Calculated properties

r2SCAN+U predicts that W2BaO6 [C2/m] (temperature: 300) (remark: without scattering by spins) has a largest principal value of the r2SCAN+U BTE lattice thermal conductivity tensor at room temperature of 4.38 W m⁻¹ K⁻¹, a directionally averaged isotopically pure lattice thermal conductivity κ_lat at room temperature from the Boltzmann transport equation with r²SCAN+U of 3.55 W m⁻¹ K⁻¹, a r2SCAN+U phonon thermal conductivity in the a direction at room temperature from Boltzmann transport theory of 4.01 W m⁻¹ K⁻¹, a r2SCAN+U phonon thermal conductivity in the b direction at room temperature from the Boltzmann transport equation of 4.38 W m⁻¹ K⁻¹ and a κ_ph ∥ c (300 K, BTE, r2SCAN with Hubbard U) of 2.21 W m⁻¹ K⁻¹.